Calculated properties

disordered RuO2 layer on Ru(0001), with 3.8 OH per nm² (a model of ruthenium's native oxide), reaction O-H* + Ta(NMe2)5 → O-Ta(NMe2)4* + HNMe2 (Ta(NMe2)5 = pentakis(dimethylamido)tantalum), 1.57 nm² cell / RPBE//r2SCAN+rVV10 (remark: r2SCAN+rVV10 missed its lab check on barriers; a structure isn't fully relaxed; its electronic state is in doubt; one patch of a glass that a learned potential made) / Ea from the adsorbed state 0.05 eV / transition-state energy referenced to the reactants at infinite separation 0.66 eV
Si(110) surface with each topmost Si atom capped by one hydrogen atom, reaction Si-H* + Ge2H6 → Si-GeH2(GeH3)* + H2, cell footprint 1.25 nm² / optB88-vdW//r2SCAN+rVV10 (remark: r2SCAN+rVV10 missed its lab check on barriers; a lower path may exist) / Ea from the adsorbed state 2.54 eV / transition-state energy referenced to the reactants at infinite separation 2.18 eV
clean Ru(0001) surface, reaction HfCl4 → HfCl4* (between the inhibitors) at a full inhibitor layer of ethanol (bound by EtOH → C2H5O* + ½ H2; 5.7 per nm²), cell footprint 1.57 nm² / rev-vdW-DF2//r2SCAN+rVV10 (remark: not checked against measurements; the inhibitors move aside, over an unknown barrier; the top may be a constrained point on the way into the layer) / Ea from the adsorbed state 0.28 eV
bare cubic TaN(100), distorted, reaction Ru(EtCp)(NC4H4) → Ru(NC4H4)* + EtCp* (Ru(EtCp)(NC4H4) = (ethylcyclopentadienyl)(pyrrolyl)ruthenium), cell footprint 1.54 nm² / RPBE//r2SCAN+rVV10 (remark: r2SCAN+rVV10 missed its lab check on barriers; a higher saddle may lie on the way; a structure isn't fully relaxed; crowded by its periodic images; its electronic state is in doubt; the adsorbed molecule has a nearly broken bond; the ideal slab's distortion is peculiar to this cell) / Ea from the adsorbed state 1.62 eV